{"compound": "TiVO4", "space_group": "Cmmm", "system": "-2% uniaxial strain along [001]", "method": "PBEsol", "net magnetic moment μ [μ_B/atom]": 0.17}
{"compound": "Ga7As6Sb", "space_group": "R3m", "method": "PBEsol", "formation energy [eV atom⁻¹]": -0.27}
{"compound": "CrHfZr2", "space_group": "No. 47", "system": "-2% biaxial strain in the (010) plane", "method": "PBEsol", "net magnetic moment μ [μ_B/atom]": 0.46}
{"compound": "Pt3SSe5", "space_group": "P3m1", "system": "+2% biaxial strain in the (0001) plane", "method": "r²SCAN+rVV10", "density of states within about 0.2 eV of the Fermi energy [states/eV per atom]": 0.179}
{"compound": "HgO4Pb2Pd", "space_group": "No. 123", "system": "on the lattice of Ba2PdHgO4", "method": "LDA", "remark": "doubtful", "density of states within about 0.2 eV of the Fermi energy [states/eV per atom]": 0.208}
{"compound": "Ni2Ag3Cu2Ga", "space_group": "Pmmm", "system": "at 6 GPa", "method": "PBE", "N(E_F) [states/eV per atom]": 0.287}
{"compound": "Ge8Si5Zr3", "space_group": "No. 25", "method": "PBE", "formation energy [eV atom⁻¹]": 0.22}
{"compound": "MnFePt2", "space_group": "Pmmm", "method": "r2SCAN", "remark": "not the ground state", "density of states within about 0.2 eV of the Fermi energy [states/eV per atom]": 0.518, "average v_F [10⁵ m/s]": 5.081, "spin polarization near the Fermi level [%]": -44.98, "max. atomic spin moment m_s [μ_B]": 4.000}